Simulation summary

crystal, space group, case, theory, remark, result
SiH2N(CH3)2* → SiHN(CH3)2* + H* on the Mo/Si-terminated (110) surface of tetragonal MoSi2, -, -, harmonic transition-state theory on r²SCAN+rVV10//rev-vdW-DF2, the same calculation in rev-vdW-DF2 missed its lab check on barriers, "log10(k_f/s⁻¹) at 200 °C 11.3; log10(k_f/s⁻¹) at 300 °C 11.8; log10(k_f/s⁻¹) at 400 °C 12.1; log10 of the site-normalized backward rate constant in s⁻¹ at unit coverages, 300 °C 10.4"
amorphous In-Ga-Zn oxide (In:Ga:Zn = 1:4:1), -, "O atom (bonded to 2 Ga and 1 Zn at 1.84 to 2.04 Å), defect-free, quenched sample 6", r²SCAN with semicore states, such values missed their lab check; a learned potential made the glass, nuclear quadrupole coupling constant C_Q of ¹⁷O 4.18 MHz
"single tin adatom at the B-type step edge, with its triangular microfacet, on gold (111)", -, -, transition-state theory on RPBE with r²SCAN+rVV10's prefactor, the same calculation in r2SCAN+rVV10 missed its lab check on barriers, per-path rate constant for interlayer hopping down the step at 25 °C 940000 s⁻¹; per-path rate constant for interlayer hopping down the step at 100 °C 1.7e+07 s⁻¹; per-path rate constant for interlayer hopping down the step at 250 °C 4.5e+08 s⁻¹; per-path rate constant for interlayer hopping down the step at 400 °C 2.8e+09 s⁻¹
Si–O bond cleavage in Si(OH)3-OGa(OH)2(H2O) (gallium silicate cluster model) by HF in aqueous solution, -, "associative pathway, 3 additional explicit waters, etchant concentration 1 mol/L", LC-ωPBE-D3(BJ)/SMD//B3LYP-D4, "this method missed its lab check; includes the metal's uptake of water; the metal may hold too few waters; forms with a further bridge, which can be much lower, were left out", "G_rel of the product complex (25 °C, reference: infinitely separated reactants) -4.4 kJ mol⁻¹"
M-phase (P21/c) Hf0.5Zr0.5O2 (001) film with 6 layers of metal ions and vacuum on both sides, -, "Hf and Zr planes in alternation, 2×1 cell, bare slab, 1 Ba substituted for Hf and 1 O vacancy per 53 Å² cell, dopants in the surface cation layer of the pre-doping lower-vacuum-level face", r²SCAN+rVV10, not checked against measurements; includes a lasting rearrangement of the host, site-averaged barium effective coordination number 4.2; average bond length d_avg at the Ba site 2.597 Å; average Bader charge of Ba 1.60 e; closest Ba-to-O-vacancy distance 2.54 Å; average bond vector change in regions remote from the dopants 0.02 Å
gaseous Y(NHMe)3, -, name: tris(methylamido)yttrium, binary-encounter-Bethe (BEB) theory on Hartree-Fock orbitals with an ωB97M-V threshold, not checked against measurements, maximum total electron-impact ionization cross section 20.6 Å²; electron ionization (EI) cross-section peak energy 74 eV
"Si(100)-(2×1), with one OH and one H on each dimer, and every OH on the same side of the row", -, "O atom (in C4H12O4Ti; bonded to C and Ti, and to Si of the surface) of reacted Ti(OMe)4 (turned into C4H13O5Ti (with OH from the slab, on Si)), coverage 0.85 per nm²", HSE06 ΔSCF on r²SCAN+rVV10 geometries, "not checked against measurements; the surface is metastable, as it has a lower form; other products may be lower", core-level O 1s binding-energy shift (relative to O bonded to C and Ti in gaseous Ti(OMe)4) 0.12 eV
pristine Ru(0001), -, "band of the antisymmetric Ru-B stretch of B bonded to three Ru (the lower in wavenumber of 2 such; one mode per cell) at the reacting site after the step BH3 → BH2* + H*, supercell cross-section 1.0 nm²", r²SCAN+rVV10, not checked against measurements; the product may have lower forms, "integrated IR absorption intensity per cell, polarised along the surface normal 0.5 km/mol"
zero-bias MIM junction of FE Hf0.5Zr0.5O2(001) (Pca2_1) with Ta(110) on both sides, -, "8 cation planes thick, ordered alloy, bcc Ta strained to fit the film, abrupt single-domain model, polarization counted from cubic fluorite, polarized from bottom to top, with one O moved from the film's outermost layer into the electrode at the top interface, one per 79 Å², neutral cell", LDA on r²SCAN+rVV10 geometries, the same calculation in r2SCAN+rVV10 missed its lab check, "energy with that O displaced into the electrode, relative to leaving it in place 0.70 eV"
a shorted capacitor of wurtzite Al0.67Sc0.33N (0001) between Pt(111) electrodes, -, "8 cation planes thick, ordered alloy with zigzag chains of the rarer cation, fcc Pt strained to fit the film, single domain, with 1/3 F added for each outermost cation at its top interface, polarized toward the top interface", PBEsol on r²SCAN+rVV10 geometries, not checked against measurements; includes any change in the interface's reconstruction, "energy change from the stoichiometric interface (relative to F2 at 0 K, uncorrected) -2.63 eV per F added"
the reaction CH3OH* → CH3O* + H* on Mo(110) precovered with 2.3 acac per nm², -, "1.75 nm² cell, acac: acetylacetonate", harmonic transition-state theory on optB88-vdW//rev-vdW-DF2, "the same calculation in rev-vdW-DF2 missed its lab check on clean surfaces' barriers; the layer has a lower arrangement that the search missed; the barrier may be too high, as the path starts above the reactants' lowest state; any barrier to entering the layer is left out", "log10 γ (reaction probability per gas-phase collision with the surface, no blocking by the layer, 300 °C) -1.2"
reaction Ta(CH3OH)N* → TaN* + CH3OH* on N-terminated ε-TaN(10-11), -, -, harmonic transition-state theory on RPBE//rev-vdW-DF2, -, "log10(k_f/s⁻¹) at 200 °C 3.7; log10(k_f/s⁻¹) at 300 °C 5.2; log10(k_f/s⁻¹) at 400 °C 6.4; log10 of the site-normalized backward rate constant in s⁻¹ at unit coverages, 300 °C 5.0"
Cu, Fm-3m, "cleavage along a (100) plane doped with Mg at Cu sites, 3.92 Mg atoms/nm² (1 per 4 primitive surface cells), charge-neutral supercell, cleaved between atomic layers 1.79 Å apart, Mg on the relaxed cleavage surface", r²SCAN, -, Mg Bader charge 1.40 e; minimum Mg-Cu distance 2.577 Å; height of magnesium relative to the outermost substrate atom 0.43 Å
quartz (SiO2), P3_221, "Sn–Sn complex (SnSi–SnSi), charge -1, spin 1/2, about C1 symmetry, nucleus: Sn with 4 O at 1.93 to 1.97 Å, part of the defect, 1.97 Å from the atom with the most spin", DD-PBE0 on HSE06 geometries, "a lower, rearranged state exists", site spin magnetisation (Voronoi-cell integration) 0.140 electrons
amorphous In-Ga-Zn oxide (In:Ga:Zn = 10:1:1), -, "In atom (bonded to 6 O; 3.30 Å from the defect) at interstitial H (charge -1; as H on metal; nearest metals Zn at 1.8 Å, In at 1.9 Å, In at 2.9 Å, In at 3.3 Å and In at 3.4 Å)", r²SCAN, "not checked against measurements; a learned potential made the glass; the structure isn't a minimum in HSE06; usually not the lowest form at this charge; without the cell's charged background, about 0.2 eV higher per unit of positive charge; with the core hole its sign may differ", initial-state In 1s core-level shift (CLS) from the mean In binding energy in the defect-free film 0.05 eV; defect-induced initial-state shift in the In 1s binding energy of the same atom 0.03 eV
β-Ga2O3 (C2/m) with 4.17% Re occupancy of the Ga sublattice (N_Re = 1.6×10²¹ cm⁻³), -, "charge-neutral periodic doping, site bonded to 6 oxygen atoms, cell fixed to the undoped r2SCAN lattice, dopant site symmetry m, no spin-orbit interaction", LAK on r²SCAN geometries, "not checked against measurements; dopant states pin the Fermi level, so the carrier count is an estimate", "valence-band shift ΔE_v relative to the undoped crystal, aligned at the host cores -0.055 eV; Bloch character retained by the valence band edge 97 %; rhenium character of the valence band edge 0.1 %; VBM spin splitting (minority − majority) 0.018 eV; doping-induced conduction band edge shift (aligned at the host cores) 0.075 eV; Bloch character retained by the conduction band edge 95 %"
amorphous InGaZnO4 generated with a cooling rate of 3 K/ps, -, "O atom (neighbours Ga at 1.84 Å (which has 4 O), In at 2.16 Å (4 O), In at 2.19 Å (6 O), In at 2.44 Å (6 O); 2.66 Å from the defect) at an O vacancy (charge +2; the missing O was bonded to 2 In, 1 Ga and 1 Zn; nearest metals Zn at 2.3 Å, Ga at 2.3 Å, In at 2.4 Å, In at 2.4 Å and Zn at 3.7 Å), broadening of 1 eV, energy axis shifted so the ZnO peak matches experiment", r²SCAN with a full core hole, such values missed their lab check; a learned potential made the glass, O K-edge onset energy (σ = 0.25 Mb) 532.06 eV; spectral centroid E_c of the oxygen K-edge absorption in the range 528 to 548 eV 538.63 eV; position of the 1st of 2 absorption peaks at the O K edge 533.7 eV; energy position of oxygen K-edge XANES peak 2 of 2 536.2 eV
oxygen vacancy near the a-HfO2/a-Al2O3 interface, -, "1.9 Å from interface 1 in a-Al2O3, coordinated by 3 Al", TASK, one site in one model; not converged with the cell's size; a lower structure may be missing; the same calculation in HSE06 missed its lab check, effective Hubbard correlation energy U of the defect at charge +1 -0.58 eV
amorphous In-Ga oxide (In:Ga = 1:1), -, "O atom (bonded to 4 In; 3.24 Å from the defect) at an O vacancy (charge +2; the missing O was bonded to 3 In; nearest metals In at 2.7 Å, In at 2.7 Å, Ga at 2.8 Å, In at 2.9 Å and In at 3.2 Å)", r²SCAN, "not checked against measurements; a learned potential made the glass; without the cell's charged background, about 0.2 eV higher per unit of positive charge; with the core hole its sign may differ", initial-state O 1s core-level shift (CLS) from the mean O binding energy in the defect-free film 0.57 eV; defect-induced initial-state shift in the O 1s binding energy of the same atom 0.14 eV
hydroxylated (1-102)-oriented α-Al2O3 slab with 4.1 singly coordinated and 4.1 bridging OH groups per nm², -, "C atom (in C5H7O2; bonded to O and 2 C; one of 2 alike) of reacted acetylacetone (enol) (split into C5H7O2 (on Al) and H (on O)), adsorption density 0.82 nm⁻²", r²SCAN ΔSCF on r²SCAN+rVV10 geometries, not checked against measurements; other products may be lower, "C 1s BE shift vs. C bound to O and 2 C in Hacac vapor, r(C–O) 1.25 Å, r(C–C) 1.43–1.50 Å -0.55 eV; initial-state part of the C 1s shift (relative to C bonded to O and 2 C in gaseous Hacac, C-O 1.25 Å, C-C 1.43 to 1.50 Å) 0.78 eV; final-state (screening) part of the C 1s shift (relative to C bonded to O and 2 C in gaseous Hacac, C-O 1.25 Å, C-C 1.43 to 1.50 Å) -1.33 eV"
MgO, -, "Ga–Sc complex (GaMg–ScMg), charge +1, spin 1/2, about C2v symmetry, nucleus: Ga with 4 O at 2.02 to 2.17 Å, part of the defect and with the most spin", HSE06, this charge is never the stable one; the isotropic part lacks core polarization, gallium-69 contact hyperfine constant 7632 MHz; ⁶⁹Ga anisotropic hyperfine parameter b (A∥ = a + 2b) 21.2 MHz
monoclinic ZrO2, -, "Nb–vacancy complex (NbZr–VO), charge -1, spin 1, on the O site with 4 Zr at a mean 2.21 Å, about C1 symmetry, nucleus: Zr with 6 O at 2.01 to 2.32 Å, 3.3 Å from the atom with the most spin", HSE06, hardly checked against measurements for such a metal; the isotropic part is numerically unsure by about 3 MHz; the isotropic part lacks core polarization, smallest-magnitude principal value of the ⁹¹Zr hyperfine tensor 5.78 MHz; ⁹¹Zr hyperfine interaction tensor eigenvalue of second-largest magnitude 5.87 MHz; A(⁹¹Zr) principal value (largest in magnitude) 9.41 MHz
HfSiO4, I41/amd, "N on O's site, net spin 1 μB at charge +2 and 0 μB at charge +1, in a metastable form at charge +1", HISS, "one charge is never the lowest (negative U); the same atoms are lower as another defect; such barriers missed their lab check, and real ones can be far lower", "classical hole trapping barrier from configuration-coordinate potential energy curves, defect charge +1 before capture 0.10 eV; hole capture barrier from Marcus theory (initial charge state +1) 0.09 eV"
bilayer of α-In2Se3-type Ga2Te3 (fourfold side up) on α-In2Se3-type Ga2Te3 (fourfold side down) midway between AbBcA BcAaB and AbBcA CaBbC stacking, -, "stacking written from the bottom layer up, anion sites capitalized", rev-vdW-DF2, "not checked against measurements; rough, as the gap is nearly or fully closed; a layer's own planes slip at some shifts, so it may keep its form only by symmetry; sensitive to the choice of valence shells", vertical distance between the nearest atomic planes of adjacent layers 2.943 Å